polar orthorhombic (Pca21) ZrO2 with Ba on 3.12% of the cation sites and compensating vacancies on 1.56% of the O sites ((001) film at -3% biaxial strain, one quasi-random Zr31BaO63 cell, uniform polarization reversal through the tetragonal structure) was studied in HSE06 on r²SCAN+rVV10 geometries (remark: not checked against measurements; the reversed state isn't stable), where its barrier to reach the tetragonal phase equals 39.4 meV per formula unit.

Within rev-vdW-DF2//r²SCAN+rVV10, MoO2Cl2 adsorbed on a full inhibitor layer of acetylacetone (enol) (bound by Hacac → C5H7O2* + ½ H2; 2.7 per nm²), less one molecule per cell, on bare W(110) (1.48 nm² cell) (remark: not checked against measurements; its electronic state is in doubt) is found to have a molecular adsorption energy (negative if bound) of -4.95 eV.